DFT results

diffusion of the Si self-interstitial along the Σ3 (111)[1-10] symmetric tilt grain boundary in fluorite NiSi2 by RPBE (remark: not checked against measurements; the defect's lowest form includes an antisite, and might come apart) => E_seg relative to the same defect in bulk NiSi2 (negative = bound) -3.29 eV